Simulation summary

At the DFT (PBEsol) level, In4GaP4Sb in Imm2 (remark: doubtful: the gap is so narrow that the bands may be crossed or inverted) shows a computed smallest direct gap of 0.036 eV.
At the HSE06 hybrid DFT level, Na2SnF6 in P-31m shows a computed smallest direct gap of 7.714 eV.
At the PBE0@PBE level, In2GaAlO6 in Cm (-0.5% biaxial strain in the (010) plane) shows a computed smallest direct gap of 4.282 eV.
At the r²SCAN0 level, C<sub>4</sub>H<sub>6</sub>O<sub>2</sub>Te<sub>2</sub> in P-1 shows a computed smallest direct gap of 2.807 eV.